DFT results

formula	case	theory	remark	XPS chemical shift ΔE_b of the Zn 2p level relative to its mean in the defect-free film [eV]
low-density a-InGaZnO₄ (ρ = 5.24 g/cm³)	Zn atom (with a share of the trapped electrons; neighbours O at 1.95, 1.97 and 1.99 Å; nearest metal Ga at 2.44 Å; 1.52 Å from the defect) at an O vacancy (charge 0; the missing O was bonded to 2 Ga and 1 Zn; nearest metals Zn at 1.5 Å, Ga at 1.5 Å, Ga at 2.6 Å, In at 3.3 Å and In at 3.8 Å)	HSE06 ΔSCF on r2SCAN geometries	not checked against measurements; a learned potential made the glass; includes a lasting rearrangement of the glass	-0.54